GeSc2SeTeS2 [Imm2] / PBEsol (remark: doubtful: the cell and its end members may not have kept one structure) / energy of mixing from GeSc2SeTe3 and GeSc2SeS3 in the Imm2 structure 17.96 meV/atom